Crystal & Symmetry & System & Theory & Remark & Result \\
\hline
underdense amorphous InGaZnO$_4$ of density 4.75 g/cm³ & - & Zn atom (bonded to 3 O; 3.21 Å from the defect) at an O vacancy holding one H (charge +1; as H on metal; the missing O was bonded to 1 In and 2 Ga; nearest metals In at 2.0 Å, Ga at 2.7 Å, Ga at 2.9 Å, Zn at 3.2 Å and Zn at 3.3 Å) & LAK on r2SCAN geometries & such values missed their lab check; a learned potential made the glass; includes a lasting rearrangement of the glass & quadrupole coupling C_Q of ⁶⁷Zn 44.3 MHz \\
Mo((CH3)3CN)2(N(CH3)2)2 adsorbed on Mo(111) & - & - & detailed balance with unit sticking on optB88-vdW//rev-vdW-DF2 & the same calculation in rev-vdW-DF2 missed its lab check on binding energies; some starts fell apart, so it may be short-lived & log10 of the desorption rate constant in s⁻¹ (200 °C) -25.9; log10 of the desorption rate constant in s⁻¹ (300 °C) -17.2; log10 of the desorption rate constant in s⁻¹ (400 °C) -11.1 \\
quartz (SiO$_2$) & #154 & Pt-for-Si substitution (Pt$_{Si}$), charge 0, spin 1, about C2 symmetry, nucleus: O with 2 Si at 1.61 to 1.62 Å, 4.22 Å from the atom with the most spin, mean of 2 alike & r2SCAN on HSE06 geometries & in a test radical the isotropic part was over 25% off the all-electron value & isotropic ¹⁷O hyperfine coupling a -0.97 MHz; axial ¹⁷O hyperfine coupling b (A∥ = a + 2b) -1.82 MHz \\
amorphous In-Zn oxide (In:Zn = 1:5) & - & Zn atom (bonded to 4 O at 2.01 to 2.04 Å), defect-free, quenched sample 1 & LAK on r2SCAN geometries & such values missed their lab check; a learned potential made the glass & quadrupole coupling C_Q of ⁶⁷Zn -15.1 MHz \\
cluster of 6 Rh atoms on Cu(111) & - & adsorbed without reacting with the surface & RPBE & the same calculation in r2SCAN+rVV10 missed its lab check; the program warned about an electronic state & energy of the heaped or upright form less the flat-lying form 0.93 eV \\
gaseous CF3⁺ & - & singlet, cation of: trifluoromethyl radical & ωB97X-D3(BJ) & - & Hirshfeld charge on the C atom 0.57 e; Hirshfeld charge on each F atom 0.14 e \\
reaction Ir(cod)(Cp)* + O* → Ir(cyclo[CCHCHCHCH])(cod)* + OH* on Ir(111) & - & cod: 1,5-cyclooctadiene & RPBE//rev-vdW-DF2 & this method puts whole depositions too far uphill & reaction energy (each species adsorbed separately) -1.64 eV \\
one Cu atom on free-standing monolayer 1T-PtSe2 with one Pt vacancy & - & - & RPBE on r2SCAN+rVV10 geometries & not checked against measurements; may not be converged; a trap on the path costs more to leave; from below, a trap on the path costs more to leave; leaving the opening costs more; this method shows no barrier at that structure & barrier to pass through the sheet from where it lands (from above) -0.08 eV \\
β-Si$_3$N$_4$(0001) with mixed NH$_2$ (6.0 per nm²) and NH (6.0 per nm²) termination & - & reaction N-H* + Zr(NEtMe)4 → N-Zr(NEtMe)3* + HNEtMe (first ligand exchange), cell cross-section 1.50 nm² parallel to the surface & r2SCAN+rVV10 & this method missed its lab check on barriers & activation barrier (from the adsorbed state) 0.76 eV; transition-state energy (relative to the separated reactants) -0.16 eV; reverse barrier (from the adsorbed products) 0.37 eV \\
amorphous 10:1:1 indium-gallium-zinc oxide & - & O atom (neighbours Zn at 1.98 Å (which has 5 O), In at 2.19 Å (5 O), In at 2.24 Å (6 O), In at 2.37 Å (6 O); 2.38 Å from the defect) at an O vacancy (charge +2; the missing O was bonded to 2 In and 1 Zn; nearest metals In at 2.1 Å, Zn at 2.2 Å, In at 2.6 Å, In at 3.3 Å and In at 3.4 Å) & HSE06 ΔSCF on r2SCAN geometries & not checked against measurements; a learned potential made the glass; without the cell's charged background, about 0.2 eV higher per unit of positive charge & core-level O 1s binding-energy shift (relative to its element's mean in the defect-free film) -0.30 eV \\
amorphous 1:1:2 indium-gallium-zinc oxide & - & O atom (bonded to 1 In and 3 Zn; 2.65 Å from the defect) at interstitial H (charge -1; as a hydroxyl; nearest metals Zn at 2.3 Å, Zn at 2.4 Å, In at 2.5 Å, Zn at 2.8 Å and Zn at 3.1 Å) & HSE06 on r2SCAN geometries & such values missed their lab check; a learned potential made the glass; metals trap two of the electrons, and in HSE06 such forms are almost never as stable as charge +1 & quadrupole coupling C_Q of ¹⁷O -2.51 MHz \\
wurtzite Al$_{0.83}$Sc$_{0.17}$N with 4.17% In on the cation sublattice & - & zero external stress, random alloy modelled by one Al$_{38}$Sc$_8$In$_2$N$_{48}$ SQS & r²SCAN & the same calculation in r2SCAN+rVV10 missed its lab check & electromechanical coupling kt² 10.2 % \\
Ca-substituted wurtzite GaN, 6.25% on cation sites, with 2.08% of N sites vacant to compensate & - & 0 GPa, Ga$_{45}$Ca$_3$N$_{47}$ quasirandom supercell, single configuration, one polar domain & r2SCAN+rVV10 & not checked against measurements & elastic constant C11 308 GPa; elastic constant C12 120 GPa; elastic constant C13 95 GPa; elastic constant C33 332 GPa; elastic constant C44 82 GPa \\
clean W(110) surface after addition of 3.5 F/nm² & - & recoil ejection of F from the surface, T = 0 K, cell area A = 0.85 nm², outward recoil ⊥ surface, outermost F bound to 2 substrate W atoms & r2SCAN molecular dynamics & this method missed its lab check on differences between elements' cohesive energies; from the kinematics of one elastic head-on hit from behind, so not a sputtering threshold & minimum He ion energy to give the threshold recoil 9.26 eV; minimum Ne ion energy to give the threshold recoil 5.33 eV; minimum Ar ion energy to give the threshold recoil 6.09 eV; minimum Kr ion energy to give the threshold recoil 8.83 eV; minimum Xe ion energy to give the threshold recoil 12.0 eV; minimum electron energy to give the threshold recoil 44.2 keV \\
ZrO$_2$ (polar orthorhombic, No. 29) doped with Gd on 12.5% of cation sites and F on 6.25% of anion sites & - & zero external stress, random alloy modelled by one Zr$_{28}$Gd$_4$O$_{60}$F$_4$ SQS & LDA & not checked against measurements & Hill bulk modulus 216 GPa; Hill shear modulus 99 GPa \\
NbI$_4$···CH$_3$I product complex formed by gas-phase abstraction from NbI$_5$ by CH$_3$ & - & total electron spin 1/2 & r2SCAN-D4//ωB97X-D3(BJ) & not checked against measurements & enthalpy at 298 K relative to the separated reactants -98.2 kJ/mol \\
Si dangling bond (backed by two Si and one O) with P in place of the Si near the interface of La-doped HfO2/SiO2 on Si(001) & - & 0.4 Å above the lower Si(001)/SiO$_2$ interface, in the Si, interface 4 & r²SCAN & one site in one model; shallow levels aren't counted & stable charge across the gap of Si 0.00 e \\
cubic Y2O3 & Ia-3 & interstitial O, charge +2 & r²SCAN & - & Bader charge of O (one atom 0.0 Å from the defect's centre) -0.25 e; Bader charge of O (mean over 2 atoms 1.5 Å from the defect's centre) -0.72 e; Bader charge of Y (one atom 2.3 Å from the defect's centre) 2.17 e; Bader charge of Y (one atom 2.5 Å from the defect's centre) 2.20 e; Bader charge of O (one atom 2.7 Å from the defect's centre) -1.45 e; Bader charge of Y (one atom 2.9 Å from the defect's centre) 2.20 e \\
amorphous In-Ga-Zn oxide (In:Ga:Zn = 4:2:3) & - & Ga atom (neighbours O at 1.81, 1.82, 1.85 and 1.89 Å; nearest metal Ga at 2.99 Å; 2.25 Å from the defect) at interstitial H (charge 0; as H on metal; nearest metals In at 2.0 Å, In at 2.2 Å, Ga at 2.3 Å, In at 2.5 Å and In at 3.3 Å) & HSE06 on r2SCAN geometries & a learned potential made the glass; this method's Ga and In couplings were 30 to 70% too small in two measured radicals; the isotropic part lacks core polarization; this form is never the stable one in HSE06 & isotropic ⁶⁹Ga hyperfine coupling -40.8 MHz; principal ⁶⁹Ga hyperfine value (smallest in size) -39.1 MHz; principal ⁶⁹Ga hyperfine value (middle in size) -40.9 MHz; principal ⁶⁹Ga hyperfine value (largest in size) -42.6 MHz \\
monoclinic HfO2 & P21/c & P on O's site, on the O site with 3 Hf neighbours at a mean 2.08 Å, net spin 1 μB at charge 0 and 0 μB at charge -1 & DD-r2SCAN & one charge is never the lowest (negative U); the host also self-traps holes; such values missed their lab check & emission width at 0 K (hole capture at charge -1) 0.50 eV \\
gas-phase reaction ZrCpCl3 → ZrCpCl2 + Cl & - & - & r2SCAN-D4//PBE0-D3(BJ) & not checked against measurements & bond dissociation enthalpy at 298 K 462.3 kJ/mol \\
dissociation of cyclo[CH$_2$CH$_2$CHCHCH]* into CpH* and H* on the Ni(111) surface & - & - & rev-vdW-DF2 & - & C-H distance in the transition state (breaking bond) 1.42 Å; magnitude of the transition state's imaginary frequency (rigid slab) 700 cm-1; net Bader charge on the adsorbate in the transition state -0.28 e; zero-point correction to the forward barrier -0.13 eV \\
alpha-Al2O3 & R-3c & interstitial C, charge 0, atom: C with 1 O at 1.31 Å and 2 Al at 1.91 to 1.96 Å, part of the defect & HSE06 ΔSCF on r2SCAN geometries & such values missed their lab check & core-level C 1s binding-energy shift (relative to C on Al's site at charge +1) -7.24 eV \\
lithium- and tantalum-codoped wurtzite AlN, with 8.33% and 8.33% of cation sites occupied, respectively & - & zero external stress, random alloy modelled by one Al$_{40}$Li$_4$Ta$_4$N$_{48}$ SQS & r2SCAN+rVV10 & not checked against measurements & lattice constant a 3.164 Å; lattice constant c 4.948 Å \\